Computed values

Calculations on Ga at the C position in 4H-silicon carbide (4H polytype, hexagonal (h) C site, charge +2, 3 unpaired electrons, no free-carrier scattering, 1e20 defects/cm³, averaged over directions) with HSE06 (partly with r2SCAN force constants) + T-matrix and Boltzmann transport (remark: the same calculation in r2SCAN missed its lab check on dopants that give free carriers; the defect's scattering is probably a little low; leaves out scattering by the defect's spin or reorientation; from a small supercell, whose images affect the defect strongly) yield a lattice thermal conductivity at 200 K of 266 W/(m K), a lattice thermal conductivity at 400 K of 131 W/(m K) and a lattice thermal conductivity at 600 K of 92.3 W/(m K).